Calculated properties

| Formula | Space group | System | Functional | Remark | Energy of formation [eV/atom] |
|---|---|---|---|---|---|
| MoRu₂Co | P6̄m2, hexagonal | - | DFT-PBE | - | 0.13 |
| Sn₂Si₃Ge₃ | Pm, monoclinic | m/n superlattice, m = 1, n = 1 | DFT-PBEsol | - | 0.08 |
| VNbO₄ | I4̄m2, tetragonal | - | DFT-r2SCAN | doubtful: it includes the strain energy of another functional's geometry | -2.81 |
| Bi2SeTe2 | - | sheet | DFT-r2SCAN | doubtful: it includes the strain energy of another functional's geometry | -0.28 |
| ZrTiWN₃ | P3m1, trigonal | - | RPBE | doubtful: it includes the strain energy of another functional's geometry | -1.08 |
| Bi2ScAlO6 | R3m | 1 + 1 superlattice | DFT-PBEsol | - | -2.31 |
| Ti₂AgCu | P4mm, tetragonal | - | MACE-MPA-0 (machine-learned potential) | - | -0.07 |
| MoSe2 | - | sheet | PET-OMAD-S+D3(BJ) (machine-learned potential) | - | -0.53 |
| AgCu₂In | P4/mmm, tetragonal | - | DFT-PBEsol | doubtful: it includes the strain energy of another functional's geometry | 0.03 |
| IrNi₂Cu₃ | P3m1, trigonal | - | SevenNet-0 (machine-learned potential) | - | 0.07 |
| ZrSnS₂TeSe | P3m1, trigonal | m/n superlattice, m = 2, n = 2 | PBE+D3(BJ) | - | -0.86 |
| PdPtGe₂ | Pmc2₁, orthorhombic | m/n superlattice, m = 1, n = 1 | revPBE | doubtful: it includes the strain energy of another functional's geometry | -0.45 |
| Ga₂AlInN₂As₂ | P3m1, trigonal | m/n superlattice, m = 3, n = 3 | PET-OMat-S (machine-learned potential) | - | -0.04 |
| Pb₂Sn₂S₂TeSe | Pm, monoclinic | m/n superlattice, m = 1, n = 1 | optB88-vdW | - | -0.54 |
| Y2Ir2MgAl | Pmma | 1 + 1 superlattice | DFT-PBE | - | -0.64 |
| CsSnClBr₂ | P4/mmm, tetragonal | - | MS2 | doubtful: it includes the strain energy of another functional's geometry | -1.40 |
| MoNi₃ | Pmmn, orthorhombic | - | AM05 | - | -0.13 |
| MgCdGe₂As₄ | I4̄, tetragonal | m/n superlattice, m = 1, n = 1 | DFT-PBE | - | -0.19 |
| Zr3CN | R3m | - | DFT (LDA) | - | -1.27 |
| HfTiSe₂Te₂ | P3m1, trigonal | - | PBE+D3(BJ) | - | -0.98 |
| Li₆O₂BrCl | P4/mmm, tetragonal | m/n superlattice, m = 1, n = 1 | DFT-PBEsol | - | -1.82 |
| ScInGaAlO6 | R3 | 1 + 1 superlattice | vdW-DF-cx | doubtful: it includes the strain energy of another functional's geometry | -2.64 |
| MoWSi₄ | P4/mmm, tetragonal | m/n superlattice, m = 1, n = 1 | PET-OMAD-S (machine-learned potential) | - | -0.52 |
| Ru₂Cu | P3̄m1, trigonal | - | DFT-PBEsol | - | 0.21 |